HISS + transition-state theory with a kT/h prefactor predicts that an O vacancy near the interface of amorphous SiO2 on amorphous InGaZnO4 (model 2) (1.8 Å into the amorphous SiO2 from interface 2, total charge 0, reaction: the O vacancy + H2 → 2 H on its cations) (remark: one path at one site in one model; may include a change elsewhere in the stack; not checked against measurements) has a log10 of the zero-point-corrected forward rate per second (at 125 °C) of -10.6, a log10 of the zero-point-corrected forward rate per second (at 400 °C) of -0.7, a log10 of the zero-point-corrected reverse rate per second (at 125 °C) of -14.8 and a log10 of the zero-point-corrected reverse rate per second (at 400 °C) of -3.3.

RPBE + transition-state theory with a kT/h prefactor gives an O vacancy near the interface of SiO2 on 4H-SiC(11-20) (0.0 Å into the amorphous SiO2 from interface 1, total charge 0, reaction: Si-Si + H2O → Si-OH + H-Si) (remark: one path at one site in one model; an end point may not be fully relaxed; may include a change elsewhere in the stack; not checked against measurements) a log10 of the zero-point-corrected forward rate per second (at 125 °C) of -0.2, a log10 of the zero-point-corrected forward rate per second (at 400 °C) of 5.4, a log10 of the zero-point-corrected reverse rate per second (at 125 °C) of -3.3 and a log10 of the zero-point-corrected reverse rate per second (at 400 °C) of 3.5.

r²SCAN + transition-state theory with a kT/h prefactor gives an O vacancy close to the o-Hf₀.₅Zr₀.₅O₂(100)/a-Al₂O₃ heterointerface (0.7 Å into the amorphous Al2O3 from interface 1, total charge +1, reaction: H in the O vacancy → the vacancy + H on a nearby anion) (remark: one path at one site in one model; not checked against measurements) a log10 of the zero-point-corrected forward rate per second (at 125 °C) of -32.4, a log10 of the zero-point-corrected forward rate per second (at 400 °C) of -13.7, a log10 of the zero-point-corrected reverse rate per second (at 125 °C) of 10.0 and a log10 of the zero-point-corrected reverse rate per second (at 400 °C) of 11.4.

HSE06 + transition-state theory with a kT/h prefactor gives an O vacancy near the interface of Al2O3 on GaN(0001) (2.7 Å into the amorphous Al2O3 from interface 1, the Ga face, (0001), of GaN against Al2O3, total charge 0, reaction: the O vacancy + H2 → 2 H on its cations) (remark: one path at one site in one model; the reactants have a lower arrangement; not checked against measurements) a log10 of the zero-point-corrected forward rate per second (at 125 °C) of 10.9 and a log10 of the zero-point-corrected forward rate per second (at 400 °C) of 11.9.

r²SCAN + transition-state theory with a kT/h prefactor gives regular O site near the interface between amorphous In₂O₃ and amorphous HfO₂ on top of it (5.5 Å into the amorphous HfO2 from interface 2, total charge +1, reaction: O-H → H on another O, sought towards the channel's middle) (remark: one path at one site in one model; the reactants have a lower arrangement; not checked against measurements) a log10 of the zero-point-corrected forward rate per second (at 125 °C) of 10.7 and a log10 of the zero-point-corrected forward rate per second (at 400 °C) of 11.8.

r²SCAN + transition-state theory with a kT/h prefactor gives a twofold-coordinated N with a dangling bond (bonded to two Si) near Si₃N₄/Al₀.₂₅Ga₀.₇₅N interfaces on polar Al₀.₂₅Ga₀.₇₅N faces (3.3 Å into the amorphous Si3N4 from interface 1, the metal face, (0001), of Al0.25Ga0.75N against Si3N4, total charge 0, reaction: N-H + H′2 → N-H′ + HH′) (remark: one path at one site in one model; not checked against measurements) a log10 of the zero-point-corrected forward rate per second (at 125 °C) of -10.3, a log10 of the zero-point-corrected forward rate per second (at 400 °C) of -0.6, a log10 of the zero-point-corrected reverse rate per second (at 125 °C) of -10.3 and a log10 of the zero-point-corrected reverse rate per second (at 400 °C) of -0.6.

HSE06 + transition-state theory with a kT/h prefactor gives an O vacancy near the interface of m-HfO₂(001) on a-SiO₂ (0.8 Å into the monoclinic HfO2 from interface 2, total charge +1, reaction: H in the O vacancy → the vacancy + H on a nearby anion) (remark: one path at one site in one model; not checked against measurements) a log10 of the zero-point-corrected forward rate per second (at 125 °C) of -16.3, a log10 of the zero-point-corrected forward rate per second (at 400 °C) of -4.1, a log10 of the zero-point-corrected reverse rate per second (at 125 °C) of 10.1 and a log10 of the zero-point-corrected reverse rate per second (at 400 °C) of 11.5.

RPBE + transition-state theory with a kT/h prefactor predicts that a Si dangling bond (two O neighbors and one Si neighbor) near the interface between SiO₂ and Si₀.₇₅Ge₀.₂₅(110) pseudomorphically strained to Si (1.4 Å into the amorphous SiO2 from interface 1, total charge 0, reaction: Si-H + H2O → Si-OH + H2) (remark: one path at one site in one model; not checked against measurements) has a log10 of the zero-point-corrected forward rate per second (at 125 °C) of -6.0 and a log10 of the zero-point-corrected forward rate per second (at 400 °C) of 2.0.